DFT results

## La4Si3 (I-43d), neutral La vacancy defect, 28-atom cell, La-rich
hybrid DFT (HSE06) results
remark: doubtful: it includes the strain energy of another functional's geometry
defect formation energy: 4.23 eV

## LaCoPdP2 (P4/nmm), (110) surface, 8.2 Å film
TM results
remark: doubtful: it includes the strain energy of another functional's geometry
surface energy: 1.57 J/m2

## Pt2S3 (R-3m), Rh substituting for Pt (3-fold site), 1 in 12
optB88-vdW results
density of states within about 0.4 eV of the Fermi level: 0.251 states/eV per atom

## Pt6ZnMg3Si2 (R3m)
PET-OMAD-S (machine-learned potential) results
bulk modulus: 162 GPa

## Al4InAg3La2 (P-4m2)
DFT (PBEsol) results
density of states within about 0.4 eV of the Fermi level: 0.474 states/eV per atom

## ZrKF5 (Immm)
SevenNet-l3i5+D3(BJ) (machine-learned potential) results
lowest optical phonon at the zone centre (negative if imaginary): 33.50 cm⁻¹

## Ag2RhMg3, (101) slab, about 9 Å thick (on the ordered crystal's own axes)
HSE12s+SOC results
work function: 3.79 eV

## D0c AlPt3, Ni-on-Al substitution, 12.5% Ni
OFR2 results
density of states within about 0.4 eV of the Fermi level: 0.800 states/eV per atom

## HfZr2S6 (R-3)
HSE06+D3 results
calculated smallest direct gap: 2.338 eV

## AgMg2O6I (R3), Zn-on-Ag substitution, 1 in 4
PBEsol+U results
calculated widest gap near the Fermi level: 1.357 eV
calculated gap between filled and empty levels: 0.000 eV

## Hf2Ge (I4/mcm), Re substituting for Hf, 1 in 16
hybrid DFT (HSE06) results
remark: doubtful: it includes the strain energy of another functional's geometry
substitution energy: 1.60 eV

## Ti2Ba2O5 (P4/mmm)
hybrid DFT (HSE06) results
calculated band gap: 0.00 eV